Computed values

When a defect pair of a Nb-on-Hf substitution and a missing O atom in baddeleyite-type hafnium(IV) oxide (charge -1, spin 1, on the O site with 4 Hf at a mean 2.20 Å, about C1 symmetry, nucleus: O with 2 Hf at 2.00 to 2.07 Å and 1 Nb at 2.14 Å, 2.14 Å from the atom with the most spin) is calculated with r2SCAN on HSE06 geometries, the ¹⁷O quadrupole coupling constant is -1.26 MHz and the Voronoi atomic spin population ρ is 0.076 electrons.

When Hf$_{0.5}$Zr$_{0.5}$O$_2$:Gd (Pca2₁, 6.25% cation-site substitution, 1.56% of O sites vacant for charge balance) (film orientation (001), biaxial strain +2%, one Hf$_{15}$Zr$_{15}$Gd$_2$O$_{63}$ SQS, switching path: uniform, via Pbcm, oxygen through the cation planes) is calculated with LDA (remark: not checked against measurements), the polarization switching barrier is 140.3 meV per formula unit, the energy difference between the reversed and initial states at fixed dopant positions is 4.2 meV per formula unit and the P$_{sp}$ (half the switching charge along c) is 67.0 μC cm⁻².

When the reaction Ti(N(CH3)2)2Cl2* → Ti(N(CH3)2)2Cl* + Cl* on Al-terminated Al3Ti(110) precovered with 17.1 H per nm² (1.4 nm² cell) is calculated with optB88-vdW//rev-vdW-DF2 (remark: the same calculation in rev-vdW-DF2 missed its lab check on clean surfaces' barriers; the barrier may be far too high, as the path may not begin at the reactant's lowest pose; the layer rearranges into a higher form than its reference, and a lower one may exist; the search may have missed a lower arrangement of the layer; any barrier to entering the layer is left out), the E$_{TS}$ relative to the gas-phase reactant is -0.97 eV.

When an anatase cell of 16 TiO$_2$ units in which neodymium replaces 1 of the titanium atoms and fluorine replaces 1 of the oxygen atoms (most favorable arrangement found, P1 symmetry, no external stress, a ≤ b in the ideal anatase frame) is calculated with LDA (remark: not checked against measurements; includes local shifts around the defects), the average polar displacement of Ti along a is 0.009 Å, the b component of the average Ti polar displacement is 0.005 Å and the mean Ti polar displacement ⟨u$_c$⟩ is 0.028 Å.

We ran r2SCAN+rVV10 on the band of the N-H stretch of hydrogen-bonded NH2 bonded to Si (the lower in wavenumber of 2 such; one mode per cell) at the reacting site after the step N-Hf(NH2)(NMe2)2* + NH3 → N-Hf(NH2)2(NMe2)* + HNMe2 (earlier: Hf(NMe2)4 binds at N-H and loses NMe2 as HNMe2, then NH3 replaces the grafted group's NMe2 with NH2, releasing HNMe2) on (0001)-oriented β-Si$_3$N$_4$ with 6.0 NH$_2$ and 6.0 NH surface species per nm² (supercell cross-section 1.5 nm²) (remark: the product may have lower forms) and found that its mean length of the bonds involved in the stretch is 1.020 Å, its Cartesian interatomic force constant along the bond is 38.1 eV/Å² and its d$_{HB}$(H···N) is 2.15 Å.

We ran r2SCAN on F on O's site next to Y on Hf's site in HfZrO4 (space group Pc) (polar orthorhombic phase, Hf and Zr in alternate (001) planes, charge 0, on the O site with 2 Hf at 2.04 to 2.13 Å and 1 Zr at 2.17 Å) (remark: such values missed their lab check, which had only other elements) and found that its initial-state chemical shift of the zirconium 3d binding energy for one atom 3.0 Å from the centre of the defect, referenced to the perfect lattice is 0.12 eV.

When the aqueous reaction of water with the SiO$_2$ model cluster Si(OSiH$_3$)F$_2$-OSiH$_3$ that breaks the Si–O bond (1 additional explicit water molecule(s), neat water, associative pathway) is calculated with PBE0-D3(BJ)/SMD//B3LYP-D4 (remark: this method missed its lab check; the change with temperature is unreliable), the log10 of the Eyring rate constant per bond (s⁻¹) in pure water at 80 °C is 0.9 and the log10 of the Eyring rate constant per bond (s⁻¹) in pure water at 160 °C is 1.5.

We ran r2SCAN molecular dynamics on the recoil ejection of ZrF from the surface of monoclinic ZrO$_2$($\bar{1}$11), initially bare, with O replaced by 2 F at 10.5 per nm² (collective outward surface-normal recoil of 19.78 eV on ZrF with its co-shared ligands, 3 Zr-O, 4 Zr-F and 1 F-Zr substrate bonds, Zr 4.33 Å below the highest atom, 1.33 nm² cell, 0 K, one trajectory, ejecta = kicked atoms and ligands that came along, less those that separated) (remark: may be off, as the trajectory didn't conserve energy well) and found that its F$_{restore}$ on the departing fragment, t = 278.82 fs is 0.30 eV/Å.

When an N atom (bonded to 2 C and Si, and to Si of the surface) of intact adsorbed SiH2(NEt2)2 on dried non-crystalline SiO$_2$ with strained, surface-exposed Si and free OH at an areal density of 1.4 nm⁻² (surface coverage 0.69 nm⁻²) is calculated with HSE06 ΔSCF on r2SCAN+rVV10 geometries (remark: its lab check passed, but had no case like this; one small patch, and a learned potential made the glass; the surface is metastable, as it has a lower form; at best metastable, as a reacted form is lower), the BE(N 1s) relative to E$_{vac}$ of the surface prior to adsorption (single-line experimental calibration) is 405.97 eV.

We ran HSE06 on a Cl-on-Te substitution in zinc telluride (total spin moment of 1 μB in the 0 charge state and 0 μB in the -1 charge state) (remark: one charge is never the lowest (negative U); such values missed their lab check) and found that its reorganization energy in charge state 0, from the optimized geometry of charge state -1 is 0.59 eV.

We ran CCSD(T)//ωB97X-D3(BJ) on the gas-phase dissociative ionization e⁻ + AuMe(PF3) → Au(PF3)⁺ + CH3 + 2 e⁻ (remark: not checked against measurements) and found that its thermodynamic energy threshold E$_{thr}$ at 0 K is 10.55 eV.

We ran r2SCAN+rVV10 on the reaction Si-O + HBr → Si-Br + H-O of one molecule with one Si-O bond in amorphous SiOₓ with x = 1.75 (modelled as Si40O70) (at one 1.62 Å bond picked as typical, with the attacked Si bonded to 4 O, and the leaving O to 2 Si at an angle of 127° to the bond, with the molecule beside it, before it reacts) (remark: the glass is a bond-switching model) and found that its Bader charge on the attacked Si atom is 3.26 e, its atoms-in-molecules (AIM) net charge of the leaving oxygen is -1.64 e, its partial charge (Bader) on the molecule's Br is -0.15 e and its Bader charge q(H) of the transferred atom is 0.17 e.